With DFT-r2SCAN, we obtain for the CaZnSi(10-12) surface (space group P63/mmc, #194) a work function Φ of 3.80 eV.
With r2SCAN+rVV10, we obtain for the (001) surface of NaTh4Co4 (space group Pmmn) (no spin) a work function Φ of 2.98 eV.